With WC, we obtain for YLuPdZnO$_{6}$ in No. 146 a mixing energy relative to Y$_{2}$PdZnO$_{6}$ and Lu$_{2}$PdZnO$_{6}$ in the R$\bar{3}$ structure of 0.576 meV/atom.